DFT results

PBEsol ΔSCF on r2SCAN+rVV10 geometries gives a surface Co atom (bonded to 9 Co, and to Br of the adsorbate; 0.1 Å above the adsorbate-free surface's top heavy atom; one of 3 alike) beside reacted HBr (split into Br (on Co) and H (on Co)) on uncovered (0001) face of cobalt (at a coverage of 1.19/nm²) (remark: other products may be lower; about the mean of a spin-split line) a Co 2p3/2 BE shift from the substrate signal of -0.21 eV. r2SCAN ΔSCF on r2SCAN+rVV10 geometries gives a surface Co atom (bonded to H and 7 Si; 0.6 Å below the adsorbate-free surface's top heavy atom) beside reacted B2H6 (split into B2H5 (on Co and Si) and H (on Co)) on clean CoSi2(111) with the surface stacking sequence Si/Co/Si (at a coverage of 0.91/nm²) (remark: its lab check passed, but had no case like this; other products may be lower) a Co 2p3/2 BE shift from the substrate signal of -0.04 eV, an initial-state term of ΔE_B(Co 2p3/2) relative to the substrate line of 0.05 eV and a relaxation contribution to the Co 2p3/2 chemical shift with respect to the substrate peak of -0.09 eV.